Calculated properties

| Crystal | Space group | System | Theory | Remark | ¹³C hyperfine A-tensor eigenvalue closest to zero [MHz] | Middle principal component of the carbon-13 HFC tensor (ordered by magnitude) [MHz] | Principal ¹³C hyperfine coupling constant of largest magnitude [MHz] | Core contribution to A_iso(¹³C) [MHz] |
|---|---|---|---|---|---|---|---|---|
| alpha-aluminum(III) oxide | R-3c | C-on-Al substitution complexed with a Hf-on-Al substitution, charge +1, spin 1/2, about C3 symmetry, nucleus: C with 3 O at 1.39 Å, part of the defect and with the most spin | HSE06 hybrid DFT | this charge is never the stable one | 426 | 426 | 656 | -80.3 |